Simulation summary

Crystal  System  Method  Remark  Shortest bond from adsorbate Hf to surface O [Å]  Shortest bond from adsorbate O to surface Si [Å]  Largest change in Hf-O bond length on adsorption [Å]  Largest change in C-O bond length on adsorption [Å]
Hf(OEt)4 adsorbed on dried amorphous SiO2, with strained, exposed Si and 1.4 free OH per nm²  coverage 0.34 per nm², intact  r²SCAN+rVV10  one small patch, and a learned potential made the glass; the surface is metastable, as it has a lower form; at best metastable, as a reacted form is lower in r2SCAN+rVV10  2.08  1.75  0.222  0.059